Simulation summary

La2WO6 in Pmn21, (010) surface, 8.8 Å film by DFT-PBEsol -> EA 3.38 eV
rubidium(I) oxide in R-3m, (11-20) face, t_film = 6.3 Å by MGGAC (remark: doubtful: the cells may differ in a second way, such as a distortion that only some of them made, so their differences needn't come from the stated change) -> EA 1.11 eV
ordered HfS1.75Se0.25 in Cm, atomically thin sheet, 2-layer stack by MS0 -> EA 5.09 eV
ordered GeS0.5Te0.5 in Pmc21, atomically thin sheet, 1L by rVV10 -> EA 3.63 eV
OsRbCsO4 in I-4, (1 0 0) face, t_film = 16.6 Å by mBEEF -> EA 3.38 eV
MgBa3Ge2 in Ibam, (0 1 0) face, t_film = 7.7 Å by HSE12+SOC -> EA 1.60 eV
CaH2PbO2Br2 in Cm, (010) surface, 5.8 Å film by DFT-PBEsol -> EA 3.16 eV
HgCd4SeTe4 in Cm, (0 1 0) face, t_film = 6.8 Å by HLE16 -> EA 4.60 eV
ZnCdMgTe3 in Imm2, (0 1 0) face, t_film = 6.7 Å by mTASK -> EA 2.47 eV
MgFr2F4 in I4/mmm, (1 0 0) face, t_film = 8.4 Å by HISS -> EA 0.97 eV
SbVO4 in P21/c, (0 0 1) face, t_film = 10.3 Å by DFT-HSE06 (remark: not the ground state; doubtful) -> EA 4.59 eV
ordered Cd0.25Zn0.75Te in Cm, (0 1 0) face, t_film = 4.4 Å by HISS+SOC -> EA 2.80 eV
YBO2Se in Cmc21, (1 0 0) face, t_film = 5.6 Å by DFT-HSE06 -> EA 1.89 eV
CdZn4O5 in I-4, (100) surface, 3.7 Å film by DFT-r2SCAN -> EA 4.82 eV
Ge5Si in P21/m, (010) surface, 8.0 Å film, hydrogen-capped by DFT-r2SCAN -> EA 3.14 eV
CuAsSe2 in Pnma, sheet, 2 layers by HSE06+D3(BJ) -> EA 4.43 eV